First-principles data

Task: estimate the HSE06 hybrid DFT result for a (0 1 0) slab of Pt3Ni2Al (space group Cmmm) (11.6-Å-thick slab) (remark: doubtful).
Answer: vacuum work function 4.69 eV

Task: estimate the r2SCAN meta-GGA result for a (10-10) slab of LaCuGa (space group P-62m) (18.2-Å-thick slab).
Answer: vacuum work function 2.73 eV